[MS-B86bl] Ge3C2 (I-4m2, No. 119), under an applied pressure of 4 GPa: density of states N(E) averaged over approximately E_F ± 0.2 eV = 0.303 states/eV per atom
[r²SCAN] ZrRuSi (Pnma, No. 62), uniaxial [001] strain of -2.4%: distance from ruthenium to the furthest atom in its first coordination sphere = 2.473 angstrom, average Poisson strain = 1.036 %
[PET-OMat-S (machine-learned potential)] Y2OsPt3Si4 (P-4m2), +2.4% biaxial strain in the (001) plane: strain energy = 12.53 meV atom⁻¹, average of the two in-plane principal stresses (tension taken as positive) = 4.781 GPa
[HSE06+D3] PbRuO3 (P2_1/m, No. 11), under an applied pressure of 4 GPa: computed minimum direct band gap = 1.116 eV, direction-averaged hole mass m_h (harmonic mean) = 0.614 m₀
[vdW-DF3-opt1] C2H4P4 (Cc), at 3 GPa: direction-averaged hole mass m_h (harmonic mean) = 1.263 m₀
[rev-vdW-DF2] Al3B5N5Sb3 (P3m1, No. 156): computed VBM–CBM gap = 0.00 eV
[TM] CaMnRuGe2 (I-4m2, No. 119), parallel spins: density of states N(E) averaged over approximately E_F ± 0.4 eV = 0.486 states/eV per atom, spin polarization around the Fermi energy = -11.35 %, largest local magnetic moment (spin contribution) = 2.852 Bohr magnetons
[GGA-PBEsol] Ta3VC4 (Pm-3m, No. 221), uniaxial [001] strain of +1.6%, laterally clamped: density of states N(E) averaged over approximately E_F ± 0.2 eV = 0.448 states/eV per atom, strain energy = 4.748 meV atom⁻¹, stress along the uniaxial loading direction (positive for tension) = 9.972 GPa
[PET-OMat-S (machine-learned potential)] ordered TaSi0.5Ge0.5 (Pmc2_1, No. 26): atomic volume = 16.1 Å³ per atom
[SevenNet-0 (machine-learned potential)] TaRu8 (I4/mmm) (remark: without LO-TO splitting): ω_max(Γ) = 231 1/cm
[HISS] Sr2Pt6Si (C2/m): computed VBM–CBM gap = 0.00 eV
[r²SCAN] thortveitite-type manganese(II) pyrovanadate, biaxial ε_∥ = -2.4%, (001) plane: magnetization M = 0.91 μB per atom
[SOGGA] Pb2Si2CGe3 (Cmm2, No. 35): E_f = 0.45 eV per atom
[MACE-MPA-0 (machine-learned potential)] LaNiGaSi (Cmcm, No. 63): incompressibility = 78 GPa
[HSE06] SrMg5P4 (P-3m1, No. 164), shear strain of +0.75% between the [11-20] and [0001] directions: mean nearest-neighbor separation = 2.636 angstrom, minimum first-shell distance around P = 2.551 angstrom, distance from phosphorus to the furthest atom in its first coordination sphere = 2.882 angstrom
[r²SCAN+D3(BJ)] C4H6 (C2/m, No. 12), (001) plane strained biaxially by -2.25%, remaining dimensions unchanged (remark: doubtful): direction-averaged hole mass m_h (harmonic mean) = 1.196 m₀
[PET-OMat-S (machine-learned potential)] Mn4VFeSi2N2 (I422, No. 97): incompressibility = 181 GPa
[PET-OMat-S (machine-learned potential)] CsGeTaS5 (P-1, No. 2), under an applied pressure of 1 GPa: atomic volume = 27.0 Å³ per atom
[r²SCAN] MnCoCu2Te4 (P-42m, No. 111): atomic volume = 24.8 Å³ per atom
[mBEEF] SrSiVSbO8 (P3): E_f = -2.42 eV per atom
[GGA-PBEsol] RbTe (Pbam, No. 55), uniaxial [100] strain of +0.8% (remark: doubtful): electron effective mass m* = 0.75 m₀
[HSE06] CdSiSbAs (I2_12_12_1, No. 24): computed minimum direct band gap = 0.812 eV
[GGA-PBEsol] IrCo (Pm-3m, No. 221) (remark: not the ground state): magnetization M = 0.80 μB per atom
[r²SCANh] ordered Hf0.5Ti0.5SnS4 (C2/m, No. 12), (001) plane strained biaxially by +3.6%, remaining dimensions unchanged: computed VBM–CBM gap = 0.77 eV